With PBEsol on HSE06 geometries, we obtain for an N dangling bond (backed by two Ga and one Al) with S in place of the N (charge 0; 0.6 Å into the Al0.25Ga0.75N from the interface at the N face (000-1) of Al0.25Ga0.75N; nearest its centre are S at 0.0 Å, Al at 2.2 Å and Ga at 2.3 Å) in a stack of Al₀.₂₅Ga₀.₇₅N(0001) with an overlayer of Al₂O₃ (remark: atoms' shifts narrowly missed their lab check; one small model of the interface; the glass has partly ordered) a defect-induced N 1s BE shift in the initial-state approximation (one atom, 3.3 Å from the defect center) of 0.00 eV, an initial-state N 1s core-level shift (CLS) in binding energy due to the defect for a single atom at 3.4 Å from its centre (lower in value of 2 inequivalent sites there) of 0.03 eV, an initial-state ΔBE(N 1s) due to the defect (single atom, higher ΔBE of 2 site types 3.4 Å from defect center) of 0.12 eV, a mean initial-state N 1s core-electron binding energy shift (ΔCEBE) induced by the defect on 2 atoms lying 3.5 Å from its centre of 0.13 eV and a defect-induced Al 2p BE shift in the initial-state approximation (one atom, 3.5 Å from the defect center) of 0.02 eV.
Calculations on Be in solid solution in cubic OsAl (space group Pm-3m) (chemical-potential range limited by precipitation of the pure elements or by vacancies forming spontaneously, without other compounds as competing phases) with RPBE on r2SCAN geometries (remark: the same calculation in r2SCAN missed its lab check; this route is in doubt) yield an equilibrium activation energy for diffusion by the Os vacancy mechanism, relative to its most stable site (Os-rich limit) of 4.02 eV, an equilibrium E_a for Al-vacancy-assisted diffusion from the ground-state site, Os-rich of 5.37 eV, an equilibrium E_a for Os-vacancy-assisted diffusion from the ground-state site, Al-rich of 2.92 eV and an equilibrium activation energy for diffusion by the Al vacancy mechanism, relative to its most stable site (Al-rich limit) of 7.17 eV.
Calculations on the reaction O-Ga(NMe2)2* + H2O → O-Ga(NMe2)(OH)* + HNMe2 (co-reactant's ligand exchange; following O-H* + Ga(NMe2)3 → O-Ga(NMe2)2* + HNMe2; the grafted Ga is bonded to one O and one OH of the surface) on low-cristobalite SiO₂(101) carrying 4.9 single (Q³) SiOH groups per 100 Å² (A_cell = 1.63 nm²) with transition-state theory on rev-vdW-DF2//r2SCAN+rVV10 (remark: r2SCAN+rVV10 missed its lab check on barriers; a barrierless path may exist; the products lie above the transition state) yield a log10(k/s⁻¹) from the adsorbed state at 100 °C of 10.0, a log10(k/s⁻¹) from the adsorbed state at 200 °C of 10.6, a log10(k/s⁻¹) from the adsorbed state at 300 °C of 10.9 and a log10(k/s⁻¹) from the adsorbed state at 400 °C of 11.2.
Calculations on Si dangling bond back-bonded to two Si and one O near the HfSiO₄/Si(001) interface (0.7 Å into the Si from interface 1, the upper (001) face of Si against HfSiO4, total charge 0, reaction: Si-H + HCl → Si-Cl + H2) with r2SCAN+rVV10 + transition-state theory with a kT/h prefactor (remark: one path at one site in one model; the products have a lower arrangement; not checked against measurements) yield a log10 of the backward rate constant in s⁻¹, including ZPE correction, at 125 °C of -5.6 and a log10 of the backward rate constant in s⁻¹, including ZPE correction, at 400 °C of 2.2.
With r2SCAN+rVV10, we obtain for SiMe3Cl adsorbed on GaN(0001), with three F for every four top Ga atoms (coverage 0.95 per nm², intact) (remark: not checked against measurements; the slab has an unscreened polarization field; at best metastable, as a reacted form is lower in r2SCAN+rVV10; a bond of the surface opens) an adsorption energy (negative if bound) of -1.39 eV.
Calculations on an O substitutional on As in zinc-blende GaAs (total magnetization (μB): 0 for q = +1, 1 for q = 0) with DD-r2SCAN (remark: one charge is never the lowest (negative U); from an extrapolated curve; such barriers missed their lab check, and real ones can be far lower) yield a classical h⁺ capture barrier (CCD curve crossing, q_initial = 0) of 0.19 eV.
Calculations on Sc on Si's site next to interstitial O in 4H-SiC (space group P63mc) (4H polytype, charge +1, spin 1, on the quasi-cubic site of Si, about C1 symmetry, nucleus: Si with 1 O at 1.68 Å and 3 C at 1.84 to 1.86 Å, 2.63 Å from the atom with the most spin) with r2SCAN on HSE06 geometries (remark: the ground state is unsure) yield a net unpaired spin inside the atomic Voronoi polyhedron of 0.013 electrons.
With dielectric-dependent range-separated hybrid r2SCAN, we obtain for a single P-for-Cl substitution in a free-standing monolayer of beta-ZrNCl (remark: a further charge may be stable) a thermodynamically stable charge state with the Fermi level at mid-gap of 1 e, a maximum stable defect charge q_max of 2 e and a lowest stable charge state of -2 e.
Calculations on the elementary step SiI₃CH₃(ad) → CH₃(ad) + SiI₃(ad) on HfSi(210) terminated by Si atoms (axis order b < c < a) with rev-vdW-DF2 (remark: this method missed its lab check; it probably has a faster way to split; only an estimate, as no saddle converged) yield a TS energy vs. gas-phase reactant of -1.64 eV.
With r2SCAN meta-GGA, we obtain for an O atom (bonded to 3 Ga; 3.05 Å from the defect) at an O vacancy (charge 0; the missing O was bonded to 3 Ga; nearest metals Ga at 1.6 Å, Ga at 1.7 Å, Ga at 2.3 Å, Ga at 3.2 Å and Ga at 3.3 Å) in amorphous Ga-Zn oxide (Ga:Zn = 5:1) (remark: such values missed their lab check; a learned potential made the glass; includes a lasting rearrangement of the glass) a ¹⁷O quadrupole coupling constant (C_Q) of 6.10 MHz and an EFG asymmetry parameter η of 0.11.
Calculations on Rh on Hf's site in monoclinic HfO2 (space group P21/c) (charge -2, spin 1/2, about C1 symmetry, nucleus: Hf with 7 O at 1.98 to 2.25 Å, 3.25 Å from the atom with the most spin) with HSE06 hybrid DFT (remark: hardly checked against measurements for such a metal; the isotropic part lacks core polarization) yield a principal component of A(¹⁷⁷Hf) with the smallest absolute value of -2.97 MHz, an intermediate-magnitude principal value of the ¹⁷⁷Hf hyperfine tensor of -3.28 MHz and a ¹⁷⁷Hf A-tensor eigenvalue of largest magnitude of -3.64 MHz.
With harmonic transition-state theory on r2SCAN+rVV10//rev-vdW-DF2, we obtain for the reaction CoCp(CO)2* → Co(cyclo[CCHCHCHCH])(CO)2* + H* on Si-terminated CoSi2(111) precovered with 8.1 Cl per nm² (slab cell with a surface area of 1.49 nm²) (remark: the same calculation in rev-vdW-DF2 missed its lab check on clean surfaces' barriers; the surface itself rearranges; the layer rearranges into a higher form than its reference, and a lower one may exist; may be too fast, as any rise to the separated fragments isn't counted) a log10 of the forward rate constant in s⁻¹ at 200 °C of -13.6, a log10 of the forward rate constant in s⁻¹ at 300 °C of -9.2, a log10 of the forward rate constant in s⁻¹ at 400 °C of -6.2 and a log10 of the reactive sticking coefficient at 300 °C, neglecting site blocking by the layer of -21.6.